RPBE-D3(0) on r2SCAN+rVV10 geometries run on one N2 molecule on free-standing monolayer 1H-MoS2 with a vacancy of one Mo and three of its S neighbours (cut from the upper face) (remark: r2SCAN+rVV10 missed its lab check on the few such cases measured; the defect has reconstructed, with an atom moved to another site; one such state, which may not be the lowest) finished: energy of the chemisorbed state relative to the free gas molecule = 0.167 eV
ωB97M-V/SMD//B3LYP-D4 run on first transition state for NH3-assisted hydrolysis of the Ge–Si bond in Ge(SiH3)3-SiH3 (SiGe cluster model) in aqueous solution, 3 further explicit waters, etchant at 1 mol/L, direct path with no adduct; at this point: Ge-O forms and Ge-Si breaks finished: Wiberg bond order (WBO) of the germanium–silicon bond to the leaving group = 0.53, central Ge atomic charge (IAO) = 0.21 e, q_IAO(leaving Si) = 0.00 e, Wiberg index of the developing Ge···O bond = 0.53
ωB97X-D3(BJ) run on reactant complex of the gas-phase protolysis Cu(P(CH3)3)Cp + HCOOH → Cu(P(CH3)3)(HCOO) + CpH, singlet finished: S_rel (298 K, 1 bar, separated reactants as zero) = -153.5 J/(mol K), sum of Hirshfeld charges on the atoms of the first reactant = 0.02 e
B3LYP-D4/C-PCM run on the first transition state in the aqueous cleavage of the Si-O bond of Si(CH3)(OH)2-OSiH3 (a cluster model of a low-k organosilicate) by F⁻, 4 further explicit waters, etchant at 1 mol/L, associative path; at this point: Si-F forms finished: internuclear distance of the scissile Si–O bond to the leaving group = 1.691 angstrom, magnitude of the imaginary frequency ν‡ = 120 1/cm, bond-forming Si–F distance = 2.136 angstrom, angle between the forming bond and the leaving-group bond = 172 °
transition-state theory on r2SCAN+rVV10 run on non-crystalline As2Se3, one triplet O2 molecule, at one cell's bottleneck, centred 1.79 Å from the nearest atom of the undisturbed glass, closest contact O to Se 2.81 Å (remark: not checked against measurements; a learned potential made the glass; the search can miss sites where the gas takes an electron or reacts; a lower path may be missing; the top is approximate, as no saddle converged; uncertain by an order of magnitude or more; a real film may be far more permeable) finished: decimal logarithm of the permeability P (mol m⁻¹ s⁻¹ Pa⁻¹) of that simulation cell in the dilute-gas limit at 25 °C = -27.4, decimal logarithm of the permeability P (mol m⁻¹ s⁻¹ Pa⁻¹) of that simulation cell in the dilute-gas limit at 200 °C = -22.8, decimal logarithm of the permeability P (mol m⁻¹ s⁻¹ Pa⁻¹) of that simulation cell in the dilute-gas limit at 400 °C = -20.4
r2SCAN meta-GGA run on GaN, tin–manganese defect pair (Sn(Ga)–Mn(Ga)), net spin 4 μB at charge +1 and 5 μB at charge 0 (remark: such values missed their lab check) finished: reorganization energy in charge state +1, from the optimized geometry of charge state 0 = 0.57 eV, dimensionless Huang–Rhys coupling constant S for the defect relaxing in charge state +1 from its charge 0 geometry = 11, accepting-mode phonon energy ħΩ for charge state +1, along the +1/0 configuration coordinate = 45 meV, reorganization energy in charge state 0, from the optimized geometry of charge state +1 = 0.63 eV, dimensionless Huang–Rhys coupling constant S for the defect relaxing in charge state 0 from its charge +1 geometry = 12, accepting-mode phonon energy ħΩ for charge state 0, along the +1/0 configuration coordinate = 45 meV
r2SCAN meta-GGA run on amorphous In-Ga-Zn-O (In:Ga:Zn = 1:3:6), O atom (bonded to 2 Ga and 1 Zn; 3.15 Å from the defect) at an O vacancy holding two H (charge +2; as one H on metal and a hydroxyl; the missing O was bonded to 2 Ga and 1 Zn; nearest metals Ga at 1.8 Å, Ga at 1.9 Å, Zn at 2.6 Å, Zn at 3.2 Å and Ga at 3.4 Å) (remark: such values missed their lab check; a learned potential made the glass) finished: C_Q (e²qQ/h) of ¹⁷O = 4.14 MHz, ηQ = 0.60
DD-r2SCAN + one-dimensional multiphonon theory with HSE06 coupling run on β-Ga2O3 in C2/m, gallium-site antimony, on the Ga site with 6 O neighbours at a mean 2.00 Å, net spin 0 μB at charge +2 and 1 μB at charge +1 (remark: one charge is never the lowest (negative U); from an extrapolated curve; near or past the s-wave limit, so it only shows fast capture; such values missed their lab check badly, and real capture can be far faster) finished: electron capture cross section by direct multiphonon emission at room temperature for the defect in charge state +2 = 8.3e-12 cm²
DFT (PBEsol) run on Mo self-diffusion along the coincidence interface of Mo(110) with Ti(0001), matched at 15:14 surface cells, rotated by 0.4°, Ti strained by 1.4% and -0.6% (remark: the same calculation in r2SCAN missed its lab check; an idealized interface; may depend on the cell's width; metastable, as the host can rebuild around the defect; the interface's composition is only metastable; not relaxed in its magnetic state) finished: self-interstitial formation energy in Mo = -1.04 eV
HSE06 hybrid DFT run on alpha-Al2O3 in R-3c, gallium–chlorine defect pair (Ga(Al)–Cl(O)), charge +2, spin 1/2, about C1 symmetry, nucleus: O with 3 Al at 1.87 to 2.04 Å and 1 Ga at 2.11 Å, 2.64 Å from the atom with the most spin finished: ¹⁷O A_iso = -3.88 MHz, anisotropic part b of the ¹⁷O hyperfine interaction (A∥ = a_iso + 2b) = -4.98 MHz, atomic spin population (Voronoi partitioning) = 0.026 electrons, l = 0 projected spin population in the atom's PAW sphere = 0.001 electrons, site-projected net spin of p character (PAW sphere) = 0.024 electrons
HSE06 hybrid DFT run on Hf0.25Zr0.75O2:Al (12.5 cat%) in the monoclinic P21/c phase with compensating V_O on 3.12% of sites, stress-free, one quasi-random Zr21Hf7Al4O62 cell (remark: not checked against measurements) finished: shortest pseudocubic lattice parameter = 5.077 angstrom, pseudocubic lattice parameter bpc, with apc ≤ bpc ≤ cpc = 5.150 angstrom, largest of the three pseudocubic cell lengths = 5.269 angstrom
B3LYP-D4/C-PCM run on transition state 3 of the Si(GeH3)(OH)2-GeH3 + HF2⁻ reaction in water (Si–Ge scission pathway, cluster model of SiGe), 6 further explicit waters, etchant at 1 mol/L, associative path; at this point: H transfer finished: internuclear distance of the scissile Si–Ge bond to the leaving group = 4.153 angstrom, magnitude of the imaginary frequency ν‡ = 1168 1/cm
optB88-vdW//rev-vdW-DF2 run on RhCl(CO)2 adsorbed on Rh(211) precovered with 7.5 O per nm², 1.07 nm² cell (remark: the same calculation in rev-vdW-DF2 missed its lab check on clean surfaces; the layer rearranges into a higher form than its reference, and a lower one may exist; an adsorbed state may be short-lived; it may split as it lands) finished: adsorption energy difference from the bare surface (positive if weaker) = 1.54 eV
r2SCAN meta-GGA run on Hf in P63/mmc, fluorine interstitial, most stable site, F next to 6 Hf finished: smallest ħω of the three localized F modes in a rigid host lattice = 32 meV, F vibrational energy ħω (middle of three modes, frozen host lattice) = 32 meV, highest vibrational mode energy ħω of F (host atoms fixed) = 35 meV
PBE0-D3(BJ)//ωB97X-D3(BJ) run on ligand redistribution ReCl5(g) + Al(CH3)3(g) → Re(CH3)Cl4(g) + Al(CH3)2Cl(g) (remark: not checked against measurements; a far lower saddle may exist; strong spin-orbit coupling is left out) finished: enthalpy change from the isolated reactants to the transition state of step 2 of 2 on the S = 1 surface at 298 K = -66.9 kJ/mol
LAK on r2SCAN geometries run on amorphous Ga-Zn mixed oxide with a molar Ga-to-Zn ratio of 1:1, Ga atom (bonded to 4 O; 3.48 Å from the defect) at an O vacancy (charge 0; the missing O was bonded to 2 Ga and 1 Zn; nearest metals Ga at 1.2 Å, Ga at 1.7 Å, Zn at 2.7 Å, Ga at 3.1 Å and Zn at 3.3 Å) (remark: such values missed their lab check; a learned potential made the glass) finished: nuclear quadrupole coupling constant C_Q of ⁷¹Ga = 14.4 MHz
r2SCAN meta-GGA run on one extra Rh atom in carbon-doped silicon oxide (SiCOH) with a 1:3 methyl-to-Si ratio, charge -1, mean over cells' lowest sites (remark: this method missed its lab check; the glass is a bond-switching model) finished: nearest-neighbour distance from Rh = 1.93 angstrom
rev-vdW-DF2 run on reaction Ni(acac)2(g) + 1/2 Si2H6(g) → NiSi(s) + 2 Hacac(g) + 1/2 H2(g), Hacac: acetylacetone (enol), acac: acetylacetonate (remark: this method missed its lab check, putting depositions too far uphill) finished: ZPE-uncorrected reaction energy (electronic energies only) = -1.82 eV, ΔrG at 200 °C, pi = 1 bar for every gas = -2.47 eV, ΔrG at 300 °C, pi = 1 bar for every gas = -2.62 eV, ΔrG at 400 °C, pi = 1 bar for every gas = -2.76 eV
r2SCAN ΔSCF run on amorphous In-Ga-Zn oxide (In:Ga:Zn = 4:1:1), Zn atom (neighbours O at 1.93, 1.98, 2.00 and 2.40 Å; H at 1.69 Å; nearest metal Ga at 2.92 Å; 1.69 Å from the defect) at interstitial H (charge -1; as H on metal; nearest metals Zn at 1.7 Å, In at 1.8 Å, Ga at 2.8 Å, In at 3.3 Å and In at 3.4 Å) (remark: not checked against measurements; a learned potential made the glass; usually not the lowest form at this charge; without the cell's charged background, about 0.2 eV higher per unit of positive charge) finished: Zn 2p core-level binding energy shift relative to the Zn average in the defect-free film = 0.35 eV
ωB97M-V/SMD//B3LYP-D4 run on H2SO4-assisted hydrolysis of the Si–N bond in the silicon nitride cluster model SiF3-NHSiH3 in aqueous solution, 3 further explicit waters, etchant at 1 mol/L, its parts already together, associative path (remark: this method missed its lab check) finished: ΔEel (separated reactants → INT1 adduct) = -29.7 kJ/mol, second-step (H transfer) transition-state electronic energy relative to the reactants at infinite separation = -22.4 kJ/mol, Eel(INT2, adduct) − Eel(separated reactants) = -70.6 kJ/mol, electronic energy of the third TS with respect to the isolated reactants, Si-O bond forming coupled with H transfer = -49.2 kJ/mol, electronic energy change from the isolated reactants to intermediate 3 (adduct) = -101.2 kJ/mol
r2SCAN meta-GGA run on wurtzite GaN with P on 4.17% of the anion sites, stress-free, Ga48P2N46 cell, uniform polarization reversal through the layered hexagonal structure (remark: the same calculation in r2SCAN+rVV10 missed its lab check; real films switch at far lower fields) finished: ideal coercive field from the steepest point of the switching energy profile, forward = 38.0 MV/cm, theoretical intrinsic coercivity from the steepest slope of the polarization-reversal path, backward = 38.0 MV/cm
LAK on r2SCAN geometries run on amorphous Ga-Zn mixed oxide with a molar Ga-to-Zn ratio of 1:2, O atom (bonded to 2 Ga and 1 Zn; 2.49 Å from the defect) at interstitial H (charge -1; as a hydroxyl; nearest metals Ga at 2.3 Å, Ga at 2.5 Å, Ga at 2.5 Å, Zn at 3.0 Å and Zn at 3.5 Å) (remark: such values missed their lab check; a learned potential made the glass; metals trap two of the electrons, and in HSE06 such forms are almost never as stable as charge +1) finished: C_Q (e²qQ/h) of ¹⁷O = 5.69 MHz
r2SCAN meta-GGA run on polar orthorhombic HfO2 in Pca21, nitrogen–carbon defect pair (N(O)–C(O)), charge +1, at a 4-fold site of O, C1 symmetry, atom: the defect's C, with 1 N, 4 Hf and 2 O as neighbours finished: maximum eigenvalue of the atom's 3×3 on-site Hessian block (all other atoms frozen) = 45.8 eV/Å², intermediate principal value of the onsite force-constant tensor Φii (all other atoms clamped) = 21.7 eV/Å², minimum principal value of the onsite force-constant tensor Φii (all other atoms clamped) = 6.71 eV/Å²
r2SCAN meta-GGA run on amorphous Ga-Zn mixed oxide with a molar Ga-to-Zn ratio of 1:5, O atom (bonded to 4 Zn; 2.85 Å from the defect) at an O vacancy holding one H (charge -1; as H on metal; the missing O was bonded to 1 Ga and 2 Zn; nearest metals Ga at 1.5 Å, Zn at 1.5 Å, Zn at 1.9 Å, Zn at 3.1 Å and Zn at 3.2 Å) (remark: not checked against measurements; a learned potential made the glass; it may ionize in a larger cell; metals trap two of the electrons, and in HSE06 such forms are almost never as stable as charge +1; without the cell's charged background, about 0.2 eV higher per unit of positive charge; with the core hole its sign may differ) finished: O 1s BE shift (initial state only) vs. mean O BE of the defect-free film = -0.20 eV, initial-state chemical shift of the O 1s XPS binding energy from the same atom's defect-free value = 0.06 eV
RPBE on r2SCAN geometries run on Ru2Al3 in I4/mmm, lithium diffusion by exchange with a vacancy, on Ru's site, paired with a vacancy of Ru (remark: the same calculation in r2SCAN missed its lab check; an upper bound) finished: Ea for diffusion at constant cv = 2.66 eV
r2SCAN meta-GGA run on GaAs, tellurium–arsenic defect pair (Te(As)–As(Ga)), in its lowest form at each charge finished: lowest eigenvalue of the elastic dipole tensor in charge state +1, with the Fermi level at the VBM (positive for lattice expansion) = 6.3 eV, intermediate principal double-force moment of the defect (elastic dipole, positive = expansive), charge +1, Fermi level at the top of the valence band = 6.3 eV, most positive principal value of the elastic dipole tensor for charge state +1, Fermi level pinned at the VBM (positive for an expansive defect) = 10.8 eV
r2SCAN meta-GGA run on NiAl in Pm-3m, aluminum-site niobium, rich limits set by the pure elements or spontaneous vacancies, ignoring other compounds (remark: not checked against measurements) finished: solution energy of Nb under Ni-rich conditions, relative to bulk Nb = 0.25 eV, solution energy of Nb under Al-rich conditions, relative to bulk Nb = 1.31 eV
HSE06 on r2SCAN geometries run on InAlP2 (P-4m2) with Mg on 6.25% of the In sites (6.8×10²⁰ cm⁻³), ordered alloy, periodic array of neutral dopants, at the undoped r2SCAN lattice, no spin-orbit coupling (remark: this method missed its lab check) finished: Drude optical mass parallel to c for the rigid valence bands of the undoped host with the same number of holes = 0.710 mₑ, Drude optical mass transverse to c for the rigid valence bands of the undoped host with the same number of holes = 0.606 mₑ
r2SCAN meta-GGA run on 2H-WS2, hydrogen–chlorine defect pair (H(i)–Cl(S)), 2H polytype, at the measured lattice, charge -1, Cs symmetry, local vibrational mode: the 3rd highest of 5 finished: H→D isotope shift of the defect's harmonic vibrational frequency = -246.0 1/cm, harmonic H/D frequency ratio with the defect's H replaced by D = 1.397
r2SCAN+rVV10 run on ferroelectric Pca2_1 ZrO2(111) film sandwiched between Ru(0001) electrodes under short-circuit conditions, 6 cation planes thick, hcp Ru strained to fit the film, abrupt single-domain model, polarization counted from cubic fluorite, with 1/2 F added for each outermost cation at its top interface, polarized toward the top interface, at the interface that the polarization points away from (remark: not checked against measurements; the film became distorted at an interface) finished: interfacial separation (outermost film cations to first electrode plane) = 2.90 angstrom, vertical buckling in the electrode's terminating layer at the interface = 0.15 angstrom, net charge of the nearer electrode half by Bader partitioning, normalised to interface area = 1.51 e/nm², mean Bader charge q_Bader of the film's outermost O = -1.25 e, furthest extent of the film's oxygen beyond its last cation layer towards the electrode = 0.99 angstrom
r2SCAN + T-matrix and Boltzmann transport run on 4H-SiC in P63mc, carbon-site chlorine, 4H polytype, hexagonal (h) C site, charge -1, no free-carrier scattering, 1e20 defects/cm³ (remark: this method missed its lab check on dopants that give free carriers; the defect's scattering is probably a little low) finished: in-plane (⊥ c) lattice thermal conductivity at room temperature = 226 W/(m K), c-axis lattice thermal conductivity κL at room temperature = 194 W/(m K)
r2SCAN+rVV10 run on layered hexagonal (held flat) GaN with Be on 12.5% of the cation sites and Hf on 12.5% of the cation sites, stress-free, one quasi-random Ga36Be6Hf6N48 cell finished: effective coordination number (ECN) of N = 3.4, mean N bond length = 1.924 angstrom